Q: What does r²SCAN give for Ag₂ZnF₄ [Pbca, No. 61]?
A: The Wulff-shape surface energy Σγ_hkl A_hkl/ΣA_hkl is 0.42 J/m2, the Wulff shape flatness is 1.01, the elongation of the Wulff shape is 1.15, the Wadell sphericity of the Wulff polyhedron is 0.90 and the ΔEf (5 nm particle) is -1.712 eV atom⁻¹.

Task: estimate the r²SCAN result for ordered In₀.₅Ga₀.₅O [R3̄m, No. 166].
Answer: compression modulus 156 GPa

Q: What does GGA-PBEsol give for Pt9Al [P-62m]?
A: The average volume per atom is 15 Å^3/atom.

Task: estimate the r²SCAN result for LiFeB4 [Pbam] (no spin).
Answer: average volume per atom 8 Å^3/atom